Computed values

We ran r2SCAN+rVV10 on a surface Si atom (bonded to 3 O, and to O of the adsorbate; 3.5 Å below the adsorbate-free surface's top heavy atom) beside reacted HCHO (inserted into a surface Si-O bond) on amorphous SiO2 with 4.1 OH per nm² (coverage 0.69 per nm²) (remark: one small patch, and a learned potential made the glass; the surface is metastable, as it has a lower form; other products may be lower) and found that its d_min(Si–O) is 1.61 Å, its d_max(Si–O) is 1.62 Å and its Si–O(ads) bond length is 1.63 Å.